Computed values

Calculations on Au2SiTe4 (I-42m) with r²SCAN yield a unit cell dimension a of 5.927 Å, a lattice constant c of 12.06 Å, a calculated density of 7.311 g/cc, an average nearest-neighbor distance of 2.587 Å and a closest atom–atom distance of 2.541 Å.

Calculations on lanthanum sesquiselenide (P21/m) with HSE yield a unit cell dimension a of 8.352 Å, a b lattice parameter of 4.273 Å and a lattice constant c of 8.536 Å.

Calculations on Pt7Ag5 (Pmm2) with r²SCAN yield a unit cell dimension a of 2.790 Å, a b lattice parameter of 8.458 Å and a lattice constant c of 8.108 Å.

Calculations on the N_Se defect in Cu2CdSiSe4 (I-42m) (1-in-16 replacement) with r²SCAN yield a unit cell dimension a of 5.650 Å, a lattice constant c of 10.83 Å, a mean dopant–neighbour distance over the 4 closest atoms of 1.955 Å and a per-atom volume change ΔV/V0 of -3.611 %.